Simulation summary

Q: What does PET-OMat-S (machine-learned potential) give for Na9PTe3 in Pm-3m?
A: The longitudinal acoustic velocity (polycrystalline average) is 3.683 km s⁻¹, the polycrystalline transverse sound velocity is 2.084 km s⁻¹ and the Θ$_{D}$ (elastic) is 223.9 K.

Task: estimate the r²SCAN+rVV10 result for Ni$_{2}$Au$_{3}$Ba in P6/mmm.
Answer: enthalpy of formation -0.25 eV/atom